Task: estimate the r2SCAN+U result for KGeWO5 [C2/c].
Answer: mean spins with what they induce (W) 1 μB

Q: What does r2SCAN meta-GGA give for TcNaF5 [C2/c, No. 15]?
A: The mean spins with what they induce (Tc) is 3 μB.